DFT results

| compound | symmetry | theory | volume per atom [Å3/atom] |
|---|---|---|---|
| Hf₂MgC | P6₃/mmc | MACE-MPA-0 (machine-learned potential) | 17.9 |